| compound | space group | functional | calculated bandgap energy [eV] |
|---|---|---|---|
| Zn4Pd3Mn | P4/mmm | DFT (r2SCAN) | 0.00 |
| SnY2 | Pnma | DFT (r2SCAN) | 0.00 |
| MnLiRbSe2 | I-4m2 | hybrid DFT (HSE06) | 3.14 |
| Sn2AgTeSe3 | R-3m | hybrid DFT (HSE06) | 0.00 |
| C9H6FNO3S | P-1 | hybrid DFT (HSE06) | 4.00 |
| NbZrCrO6 | P4_2nm | hybrid DFT (HSE06) | 3.65 |
| Fe2MnGa | P4/mmm | DFT (r2SCAN) | 0.00 |
| ThAg2Br8 | C2/m | hybrid DFT (HSE06) | 2.72 |